B1WC gives monoclinic RbVOBr<sub>4</sub> (space group C2, monoclinic) a calculated energy gap of 1.8 eV.
r2SCAN+SOC predicts that MnRh2Al3 (space group P4/mmm) has a magnetic moment per atom of 0.4 μ_B/atom.
r²SCAN predicts that trigonal Mg<sub>2</sub>Zn<sub>4</sub>SeS<sub>4</sub>Te (space group P3, trigonal) has a static dielectric constant ε<sub>0</sub> of 8.
vdW-DF3-opt1 predicts that cubic MgHfIrAl (space group F-43m, cubic) has a formation energy from the elements of -0.6 eV/atom.
HSEsol predicts that wurtzite cadmium(II) selenide (space group P6<sub>3</sub>mc, hexagonal) (+1% biaxial strain in the (10-10) plane) has a calculated direct gap E<sub>g</sub>,dir of 1.403 eV, a ΔE vs. the undeformed cell of 1.286 meV/atom and a mean biaxial stress (tension positive) of 0.753 GPa. When unstrained CdSe (P63mc) is measured, the band gap is 1.74 eV (300 K).
GGA-PBEsol gives rhombohedral Na<sub>2</sub>SrGeCl<sub>6</sub> (space group R3, rhombohedral) a cell volume per atom of 27 Å³/atom.
HSE predicts that hexagonal BaCu<sub>2</sub> (space group P6/mmm, hexagonal) has a cell volume per atom of 26 Å³/atom.
HSE gives tetragonal BeZnSi<sub>2</sub>Sb<sub>4</sub> (space group I-4, tetragonal) a hole conductivity effective mass (directional harmonic mean) of 0.164 m0.
r²SCAN predicts that orthorhombic GaAl<sub>2</sub>As<sub>3</sub> (space group C222, orthorhombic) has a B<sub>0</sub> of 75 GPa.
r²SCAN gives cubic BaScO<sub>3</sub> (space group Pm-3m, cubic) an electron-phonon coupling strength λ of 0.315 and an electronic mean free path at T = 300 K of 3.234 nm.
GW (G0W0 from PBE) gives orthorhombic cadmium diphosphide (space group Pna2<sub>1</sub>, orthorhombic) a calculated energy gap of 2.0 eV. In experiments on CdP2 (phase not stated), the band gap is 2.02 eV.
rVV10 predicts that PdSe2 (space group P-3m1) (on the lattice of PdTe2) has a near-Fermi-level density of states (DOS, window half-width ≈ 0.2 eV) of 0.539 states/eV per atom and an average Fermi velocity of 3.644 10⁵ m/s.